{"compound": "ZrSn₄S₁₀", "space_group": "P3̄m1", "system": "neutral V_S defect (site 3 of 5), calculated in a cell of 45 atoms", "method": "PBE+D3(BJ)", "mean outward shift of the defect site's first shell of neighbours [Å]": 0.051, "largest shift of a host atom [Å]": 0.662}
{"compound": "Sc₂CSe", "space_group": "R3m", "system": "neutral V_C defect, calculated in a cell of 28 atoms", "method": "PBE", "mean outward shift of the defect site's first shell of neighbours [Å]": 0.207, "largest shift of a host atom [Å]": 0.281}